Calculations on c-Zr3N4 (+2% (001) biaxial strain) with Hartree-Fock (remark: without LO-TO splitting) yield a highest phonon wavenumber at q = 0 (without LO–TO splitting) of 772 cm-1.
With PBEsol, we obtain for HfZnS3 (R-3c, #167) a hole eff. mass (directional harmonic avg.) of 0.361 m₀, an arithmetic mean of the Voigt and Reuss shear moduli of 36.81 GPa, a Young's modulus E in the Hill approximation of 97.77 GPa, a highest Gamma-point phonon wavenumber of the calculated cell of 391.6 cm-1, a νH of 0.328 and a longitudinal acoustic velocity (polycrystalline average) of 5.099 km s⁻¹.